Compound  Symmetry  System  Theory  Surface energy γ [J m⁻²]
Hf2TiGa2  No. 127  (100) face, 6.9 Å slab  DFT (PBEsol)  2.37